Calculations on PdCoOS (space group R3m, #160) (-1.2% strain applied along the [0001] axis) with AM05 yield an energy relative to the unstrained cell of 2.029 meV/atom and a uniaxial stress, positive in tension of -4.603 GPa.

With PBEsol, we obtain for ordered Sn0.5Ge0.5S1.5Se0.5 (space group Ima2, #46) (biaxial ε∥ = +1.5%, (001) plane) an energy relative to the unstrained cell of 2.630 meV/atom and a mean in-plane stress, positive in tension of 1.315 GPa.